{"compound": "ScMgZrIr", "space_group": "F-43m", "method": "r2SCAN meta-GGA", "reflectance (450 nm) [%]": 38, "reflectance (550 nm) [%]": 40, "reflectance (633 nm) [%]": 43, "reflectance (650 nm) [%]": 45}